- ZrIr2Cu (P4/mmm): r²SCAN net spin moment 0.00 Bohr magnetons per atom
- Rb2AgPdBr6 (I4/mmm): HSEsol ρ 4.91 g cm⁻³, decomposition energy (negative if stable) 36 meV per atom
- B1 H2 Ni3 (Cmcm): r²SCAN ρ 7.57 g cm⁻³, E_coh 4.23 eV per atom, D(E_F) 0.315 per eV per atom
- RhO(OH) (rhodium oxyhydroxide) (Pmn2_1): optB86b-vdW mean atomic volume 8.3 Å^3/atom
- Ba2 O7 Pa2 (I4/mmm): r²SCAN mean atomic volume 19.2 Å^3/atom
- Co8 Fe5 Si3 (Pm-3m): r²SCAN mean atomic volume 11.1 Å^3/atom
- Cs2MnF4 (cesium tetrafluoromanganate(II)) (I4/mmm): r2SCAN+rVV10 mean atomic volume 19.2 Å^3/atom
- Ba2 Li3 Sb4 (Ibam): r2SCAN+rVV10 ρ 4.95 g cm⁻³, decomposition energy (negative if stable) 57 meV per atom, E_coh 3.16 eV per atom, D(E_F) 0.30 per eV per atom
- Al2 Eu3 F12 (P-3): GGA-PBE calculated direct gap E_g^dir 0.31 eV
- Be1 Cd1 N3 P1 (Cc): HSEsol calculated direct gap E_g^dir 4.84 eV, ρ 5.55 g cm⁻³, decomposition energy (negative if stable) 83 meV per atom
- MoNiSi (Cmcm): r²SCAN bulk modulus K 266 GPa
- Ag2 Rb2 Si1 Te4 (Ibam): r²SCAN ε_∞ 6.16
- Tl4Cr8O25 (Cm): r2SCAN+U calculated band gap E_g 0.99 eV
- Lu2 Mg1 O6 Ti1 (P2_1/c), gap: HSE06, wavelength: 589, thickness: 500: r²SCAN calculated Kane energy parameter of the lowest vertical band-to-band transition 0.15 eV
- GdCI (C2/m): r2SCAN+rVV10 largest local moment 6.93 μB, magnetization 0.00 T, magnitude of the spin polarisation of the Fermi-level density of states 0.0 %, energy gain of the FM state over the most stable alternative spin configuration -14 meV per magnetic atom
- Bi1 Li5 S4 (R-3m): r2SCAN+rVV10 mean atomic volume 18.0 Å^3/atom